Q: What does RPBE ΔSCF on r2SCAN+rVV10 geometries give for a Cl atom (bonded to Si and Co of the surface) of reacted BCl3 (split into BCl2 (on Co and Si) and Cl (on Co and Si)) on pristine CoSi2(111) terminated by a complete Si–Co–Si triple layer (adsorbate coverage of 0.91 per nm²) (remark: its lab check passed, but had no case like this; other products may be lower)?
A: The Cl 2p3/2 BE (vs. EF, one-point calibration to experiment) is 198.79 eV.

Q: What does RPBE ΔSCF on r2SCAN+rVV10 geometries give for a Cl atom (bonded to Al and 2 Ru of the surface; one of 2 alike) of reacted SOCl2 (split into OS (on Al and Ru) and 2 × Cl (on Al and Ru)) on pristine RuAl (110) facet (adsorbate coverage of 1.00 per nm²) (remark: its lab check passed, but had no case like this; other products may be lower)?
A: The Cl 2p3/2 BE (vs. EF, one-point calibration to experiment) is 198.88 eV.

Q: What does HSE06 ΔSCF on r2SCAN+rVV10 geometries give for a Cl atom (in Cl3Zr; bonded to Zr, and to Zn of the surface; one of 2 alike) of the adsorbed product of the step O-H* + ZrCl4 → O-ZrCl3* + HCl on hydroxylated wurtzite ZnO(0001) with a bridging OH density of 5.6 × 10¹⁴ cm⁻² (adsorbate coverage of 0.92 per nm²) (remark: its lab check passed, but had no case like this; the slab has an unscreened polarization field; the slab's own field lowers the top's lines by roughly 0.2 eV against the substrate's; the product may have lower forms)?
A: The chlorine 2p3/2 ionisation energy referred to the adsorbate-free surface's vacuum level after calibration against a single measured line is 201.86 eV.

Q: What does HSE06 ΔSCF on r2SCAN+rVV10 geometries give for a Cl atom (bonded to Ga of the surface) of the adsorbed product of the step MoO2Cl2 → MoO2Cl* + Cl* on bare GaAs(110) (coverage 0.74 per nm²) (remark: its lab check passed, but had no case like this; the product may have lower forms)?
A: The chlorine 2p3/2 ionisation energy referred to the adsorbate-free surface's vacuum level after calibration against a single measured line is 202.91 eV.